Within MACE-MPA-0 (machine-learned potential), La3PTe2 (I4/mmm) is found to have a volume per atom of 31.8 Å^3/atom.
Within WC, the point defect C_B in dinickel boride (Ni2B) (I4/mcm) (sublattice concentration 1/8) (remark: doubtful: it includes the strain energy of another functional's geometry) is found to have a ΔE_sub of 2.25 eV.
Within GGA-PBEsol, the neutral point defect As_Sb (site 1 of 2) in In5As3Sb2 (Cm) (supercell size: 30 atoms) is found to have an average outward displacement of the defect's nearest neighbors of -0.136 Å and a maximum change in position of a host atom of 0.139 Å.
A (11-20) slab of A-type yttrium oxide (5.5 Å thick layer) was studied in GGA-PBE, where its surface formation energy equals 1.47 J m-2. In experiments on Y2O3 (cubic, Ia-3), the mean surface energy is 1.66 J/m² (surface enthalpy).
Within HSE06@PBE, a (001) slab of lead fluoride (PbF2) (P4_12_12) (12.1 Å thick layer) is found to have a calculated E_g of 5.47 eV. In experiments on bulk PbF2 (CaF2 type, Fm-3m), the band gap is 5.0 eV (approximate).
Within GGA-PBEsol, a (11-20) slab of CaFCl (P6_3/mmc) (9.8 Å thick layer) is found to have an EA of 1.50 eV.
hafnium titanate (HfTiO4) (C2/m) was studied in MACE-MPA-0 (machine-learned potential), where its volume per atom equals 13.1 Å^3/atom.
The neutral point defect V_Te (site 1 of 4) in MgZn2Te3 (P-4m2) (supercell size: 24 atoms) was studied in HSE, where its calculated max. energy gap near E_F equals 2.044 eV and its calculated E_LUMO − E_HOMO equals 2.044 eV.
Within GGA-PBEsol, MgCdZnO3 (P2_1/m) is found to have a lowest zone-center optical phonon frequency (negative if imaginary) of 92.15 cm^-1.
ZnCdAl4O8 (F-43m) was studied in SevenNet-0 (machine-learned potential), where its polycrystalline shear wave velocity equals 3.765 km s⁻¹ and its θ_D^el equals 577.6 K.
A (11-20) slab of Cd2SSe (P3m1) (4.2 Å thick layer) was studied in LAK, where its EA equals 3.60 eV.
A (100) slab of Sc2GaN3 (Cmc2_1) (16.1 Å thick layer) was studied in PET-OMat-S (machine-learned potential), where its surface formation energy equals 1.41 J m-2.
Within MACE-MPA-0 (machine-learned potential), In5Ga3N8 (P-4) is found to have a volume per atom of 14.3 Å^3/atom.
Within GGA-PBEsol, zinc silicon nitride (ZnSiN2) (R3m) is found to have a calculated E_g of 0.73 eV.
Within r²SCAN, a (001) slab of Ru2Rh (C2/c) (8.5 Å thick layer) is found to have a work function φ of 5.08 eV.
hexagonal sodium phosphide was studied in PBE+D3(BJ) (remark: doubtful: it includes the strain energy of another functional's geometry), where its enthalpy of formation equals -0.38 eV/atom. When it is measured, the formation enthalpy is -32 kcal/mol (Na3As type).